Simulation summary

## Be2PN3 (C2221)
r²SCAN results
average volume per atom: 7.8 Å³/atom